Compound, Case, Method, Remark, Result
(100)-oriented Si0.5Ge0.5 with a 2×1 surface whose dimer atoms each carry one H, "etch step (*Ge)2Si(OH)2 + H2O(g) → (*Ge)Si(OH)3 + *GeH (H2O breaking the Si-Ge back bond; once the site has reacted with 1 H2O), at the Si that starts bonded to O at 1.64, O at 1.65, Ge at 2.38 and Ge at 2.39 Å, whose 2.38 Å bond breaks, 1.22 nm² cell", HSE06-D3(BJ)//r²SCAN+rVV10 with a ωB97M-V cluster correction, not checked against measurements; one random arrangement of the alloy, adsorption energy before reaction (negative if bound) -0.45 eV; reaction energy (from the separated reactants to the product) -0.79 eV
α-quartz SiO2(10-10) with 7.6 vicinal silanols per nm², "reaction O-H* + SiMe3(NMe2) → O-SiMe3* + HNMe2 (first ligand exchange), 1.31 nm² cell", rev-vdW-DF2//r²SCAN+rVV10, not checked against measurements, "adsorption energy before reaction (negative if bound) -0.92 eV; reaction energy (from the separated reactants to the separated products, at the best site found) -0.78 eV"
otherwise hydrogen-terminated Si(001) 2x1 surface with rebonded SB-type steps, "reaction SiHCl3(g) → SiCl3* + H* (dissociative adsorption) at the two atoms of the upper terrace's last dimer (bare Si and bare Si), 4.73 nm² cell", rev-vdW-DF2//r²SCAN+rVV10, not checked against measurements, adsorption energy before reaction (negative if bound) -0.34 eV; reaction energy (from the separated reactants to the product) -2.28 eV
β-Si3N4(0001) with 6.0 NH2 and 6.0 NH per nm², "reaction N-SiH2I* + NH3 → N-SiH2(NH2)* + HI (co-reactant's ligand exchange; following N-H* + SiH2I2 → N-SiH2I* + HI; the grafted Si is bonded to one NH of the surface), 1.50 nm² cell", rev-vdW-DF2//r²SCAN+rVV10, not checked against measurements, "adsorption energy before reaction (negative if bound) -0.30 eV; reaction energy (from the separated reactants to the separated products) 0.47 eV; reaction energy (from the separated reactants to the adsorbed products, before desorption) -0.44 eV; desorption energy of the gaseous product 0.91 eV"
"hydrogen-passivated (2×1) reconstruction of the germanium (001) surface, outside the reaction site", "reaction H2O(g) → OH* + H* (dissociative adsorption) at the two atoms of one dimer (bare Ge and bare Ge), 2.56 nm² cell", rev-vdW-DF2//r²SCAN+rVV10, not checked against measurements, adsorption energy before reaction (negative if bound) -0.48 eV; reaction energy (from the separated reactants to the product) -1.02 eV
pristine monoclinic HfO2(-111), "ligand transfer O* + PCl3 → O-PCl2* + Cl*, which hands Cl to a top Hf atom (originally bonded to 6 O), 1.31 nm² cell", r²SCAN+rVV10, not checked against measurements, adsorption energy before reaction (negative if bound) -1.12 eV
clean (110) AlAs, "reaction SiH4(g) → SiH3* + H* (dissociative adsorption; SiH3 goes to the As atom and H to the Al atom) at two bonded surface atoms (bare Al and bare As), 1.36 nm² cell", HSE06-D3(BJ)//r²SCAN+rVV10, not checked against measurements, adsorption energy before reaction (negative if bound) -0.55 eV; reaction energy (from the separated reactants to the product) -0.92 eV